Q: What does r²SCAN give for PdFe4 (C2/m) (lattice parameters set to PdNi4 values)?
A: The magnetic moment per atom is 2.3 Bohr magnetons per atom.

Task: estimate the PBEsol+SOC result for YCr2Si2 (I4/mmm) (biaxially strained by -2% in the (001) plane).
Answer: magnetic moment per atom 0.0 Bohr magnetons per atom

Q: What does r²SCAN+SOC give for hcp Gd (P63/mmc)?
A: The magnetic moment per atom is 7.9 Bohr magnetons per atom.
Measurements on Gd (P63/mmc) find a saturation moment per atom of 7.63 μB (hcp).

Task: estimate the GGA-PBEsol result for CaFeIrGe2 (F222) (atomic ordering with F222 symmetry) (remark: doubtful: it relaxed to a cell whose proportions differ from the given one's by over 8%).
Answer: magnetic moment per atom 0.1 Bohr magnetons per atom

Q: What does GGA-PBEsol give for MnAuPd (I4mm) (remark: not the ground state)?
A: The magnetic moment per atom is 1.4 Bohr magnetons per atom.

Q: What does r²SCAN give for Fe2Pt5Zn (I4/mmm) (ferromagnetic)?
A: The magnetic moment per atom is 0.9 Bohr magnetons per atom.

Task: estimate the GGA-PBEsol result for CsCl-type cobalt monosilicide (Pm-3m) (uniaxial strain ∥ [001]: +1.6%, transverse dimensions constant).
Answer: magnetic moment per atom 0.2 Bohr magnetons per atom

Q: What does HSE give for W2MnPtNi2 (P4mm) (biaxially strained by -1.6% in the (100) plane)?
A: The magnetic moment per atom is 0.0 Bohr magnetons per atom.

Q: What does GGA-PBEsol give for Mn2NiPd (P4/nmm) (remark: not the ground state)?
A: The magnetic moment per atom is 1.7 Bohr magnetons per atom.

Task: estimate the HSEsol result for BaIrSiO6 (P312).
Answer: magnetic moment per atom 0.3 Bohr magnetons per atom

Q: What does LDA give for Zr4Ir4FeCoNi2Al4 (I-42m)?
A: The magnetic moment per atom is 0.1 Bohr magnetons per atom.

Q: What does r²SCAN give for CoIn4Cu5 (P3m1) (lattice parameters set to CoAg4Cu5 values)?
A: The magnetic moment per atom is 0.2 Bohr magnetons per atom.

Task: estimate the r²SCAN result for VHg5Ag2 (I4/mmm).
Answer: magnetic moment per atom 0.4 Bohr magnetons per atom

Task: estimate the HSE result for U2O2Te (I4/mmm).
Answer: magnetic moment per atom 1.2 Bohr magnetons per atom

Task: estimate the HSE result for CoPt2In3 (P-3m1).
Answer: magnetic moment per atom 0.3 Bohr magnetons per atom

Task: estimate the MGGAC result for FeCu2 (P21/m) (+4.5% shear strain between [100] and [010]) (remark: not the ground state).
Answer: magnetic moment per atom 0.0 Bohr magnetons per atom

Task: estimate the PBEsol+SOC result for Fe3Pt (Pm-3n) (UUD spin structure).
Answer: magnetic moment per atom 0.8 Bohr magnetons per atom
Experimentally, Fe3Pt (Cu3Au (L1_2) type, ordered, Pm-3m) has a saturation moment per atom of 2.2 μB (extrapolated to 0 K, magnetization).

Q: What does AM05 give for nickel germanate (Ni2GeO4) (Fd-3m) (under an applied pressure of 7.5 GPa)?
A: The magnetic moment per atom is 0.6 Bohr magnetons per atom.

Task: estimate the r²SCAN+SOC result for CsOsF6 (R-3m).
Answer: magnetic moment per atom 0.4 Bohr magnetons per atom

Q: What does LDA+U give for MnGeO2 (Cmc2_1) (biaxially strained by -2% in the (010) plane)?
A: The magnetic moment per atom is 0.0 Bohr magnetons per atom.

Task: estimate the TASK result for manganese niobate (MnNb2O6) (P4_2/mnm) (lattice parameters set to CuNb2O6 values).
Answer: magnetic moment per atom 0.6 Bohr magnetons per atom

Q: What does MS2 give for NbMoTi2O8 (C222)?
A: The magnetic moment per atom is 0.2 Bohr magnetons per atom.

Task: estimate the GGA-PBEsol result for Sc3Co2Ga (P4/mmm) (spins alternating (110) planes).
Answer: magnetic moment per atom 0.0 Bohr magnetons per atom

Q: What does r²SCAN give for Ba2CoB2O6 (R-3m) (biaxially strained by +2.4% in the (0001) plane)?
A: The magnetic moment per atom is 0.3 Bohr magnetons per atom.